Calculated properties

ordered GaP0.5As0.5 (Pmn21, no. 31) by GGA-PBEsol → lattice constant a 3.910 Å, lattice constant b 6.772 Å, lattice constant c 6.438 Å, density 4.780 g/cm³, mean distance to the nearest neighbour 2.376 Å
Ba2YCu3O8 (P4/mmm, no. 123), (001)-plane biaxial strain: -1% by r²SCAN → strain normal to the (001) plane 0.718 %